Computed values

[r2SCAN on HSE06 geometries] wurtzite aluminum nitride, H_i-Hf_Al associate, charge +1, spin 1/2, about Cs symmetry, nucleus: Al with 4 N at 1.88 to 1.90 Å, 3.63 Å from the atom with the most spin (remark: this charge is never the stable one; the sign means little, as η is near 1): quadrupole coupling constant CQ(²⁷Al) = 1.67 MHz
[DD-PBE0 on HSE06 geometries] sapphire (alumina), Cd_Al center, charge +1, spin 1, about C3 symmetry, nucleus: Al with 6 O at 1.82 to 1.96 Å, 1.9 Å from the atom with the most spin, mean of 3 alike: quadrupole coupling constant CQ(²⁷Al) = -2.93 MHz, Voronoi spin population of the atom = -0.005 electrons